First-principles data

| crystal | space group | functional | result |
|---|---|---|---|
| Al4In2Se3S3 | #8 | rVV10 | cell volume per atom 26 Å³ per atom |
| strontium calcium silicide (SrCaSi) | #131 | DFT (PBEsol) | elastic constant C44 12.78 GPa; ν_VRH 0.267; polycrystalline longitudinal elastic wave velocity vl 4.758 km/s; polycrystalline transverse sound velocity 2.683 km/s; θD^el 277.3 K |